With r2SCAN+rVV10, we obtain for HfZr3Mo2Ge4 [Amm2] (remark: doubtful: it includes the strain energy of another functional's geometry) an enthalpy of formation of -0.7 eV/atom. With DFT-PBEsol, we obtain for Fe2Mn3Pt [P-3m1] (ε_biax = -3.6% in the (0001) plane, all other strains zero) a density of states N(E) averaged over approximately EF ± 0.2 eV of 0.891 states/eV per atom, an electron spin polarization in an energy window around EF of 60.47 %, a highest spin moment of any atom of 2.429 μ_B and a half-trace of the in-plane stress tensor (compression negative) of -24.39 GPa. With RPA@r2SCAN, we obtain for CsKCa2Bi2 [P4mm] an enthalpy of formation of -0.8 eV/atom. With optPBE-vdW, we obtain for Fe7Co2 [P-3m1] (+1.5% biaxial strain in the (0001) plane) a magnetization M of 2.3 μ_B/atom. With HSE12s, we obtain for CdSnS [P3m1] (+1.2% biaxial strain in the (0001) plane) a calculated band gap of 0.0 eV. With DFT-HSE06, we obtain for C15 Co2Zr [Fd-3m] a density of states N(E) averaged over approximately EF ± 0.2 eV of 0.877 states/eV per atom. Calculations on Ga3Se2 [R-3m] with SevenNet-0 (machine-learned potential) (remark: doubtful: it relaxed to a cell whose proportions differ from the given one's by over 8%; without LO-TO splitting) yield an ω_max(Γ) of 176 cm^-1. Calculations on Cd8Mg2S6Se3Te [Pm] (under an applied pressure of 6 GPa) with HSEsol yield a calculated band gap of 1.8 eV. Calculations on Ag2Au7In2 [C2/m] (uniaxial strain ∥ [001]: -0.5%) with TM yield a calculated band gap of 0.0 eV. Calculations on CoNbSi2Zr [I-4m2] with DFT-r2SCAN yield a magnetization M of 0.4 μ_B/atom. With TASK, we obtain for Zn3InGaSe6 [R3] an electron effective mass of 0.23 mₑ. With SevenNet-l3i5 (machine-learned potential), we obtain for GaHNaP [P63mc] (remark: without LO-TO splitting) an ω_max(Γ) of 1482 cm^-1. With DFT-HSE06, we obtain for BeNi2Si [P4/mmm] (remark: without LO-TO splitting) an ω_max(Γ) of 442 cm^-1. With MACE-MPA-0 (machine-learned potential), we obtain for FePtTaTi [F-43m] an elastic tensor component C11 of 144.5 GPa, an elastic tensor component C12 of 188.6 GPa and an elastic tensor component C44 of 24.89 GPa. Calculations on GaN2NiZr4 [P-6m2] with SOGGA yield a volume of 15 Å³/atom. Calculations on SrCu2S2 [I4/mmm] with PET-OMAD-S (machine-learned potential) yield a volume of 17 Å³/atom. Calculations on AlPbPd6 [Amm2] with PET-OMat-S (machine-learned potential) yield an enthalpy of formation of -0.4 eV/atom. With DFT-r2SCAN, we obtain for MgCdC2N4 [R-3m] an elastic tensor component C13 of 76.23 GPa, an elastic tensor component C33 of 334.1 GPa, an elastic tensor component C44 of 7.17 GPa and an isotropic Poisson ratio (VRH) of 0.387. Calculations on Cr2TiW2N5 [P3m1] (+1% biaxial strain in the (0001) plane) with DFT-HSE06 yield a magnetization M of 0.3 μ_B/atom. With DFT-HSE06, we obtain for AgGa2Zn [Cmcm] a lowest Γ-point phonon frequency excluding acoustic modes (imaginary reported as negative) of 34.00 cm^-1. With DFT-PBEsol, we obtain for LiO6RuY2 [C2/m] (under an applied pressure of 20 GPa) a highest spin moment of any atom of 1.836 μ_B. Calculations on Hg2PbS6Zn3 [P1] with DFT-PBEsol yield a bulk elastic modulus of 62 GPa. Calculations on Al5Ti6V [P2/m] with MACE-MPA-0 (machine-learned potential) yield a shear modulus (VRH average) of 55.51 GPa, a Hill-averaged Young's modulus of 145.0 GPa, an isotropic Poisson ratio (VRH) of 0.306, a longitudinal sound velocity vl (polycrystalline) of 6.984 km s⁻¹, an aggregate shear-wave velocity VS of 3.692 km s⁻¹ and a ΘD (elastic) of 486.9 K. Calculations on Sr4PbS5 [I4/m] with TPSS yield a calculated minimum direct energy gap of 2.561 eV.